Computed values

r2SCAN on r2SCAN+rVV10 geometries run on hydroxylated monoclinic HfO2(-111) surface (2.3 terminal OH/nm², 2.3 bridging OH/nm²), surface Hf atom (bonded to 6 O, and to O of the adsorbate; 1.9 Å below the adsorbate-free surface's top heavy atom; one of 2 alike) beside the adsorbed product of the step Fe(CO)5 → Fe(CO)4* + CO, adsorbate coverage of 0.76 per nm² (remark: the product may have lower forms; less sure, as electrons probably drifted into a level that the hole pulls down) finished: Bader charge of Hf (with the core hole, counting its charge) = 2.79 e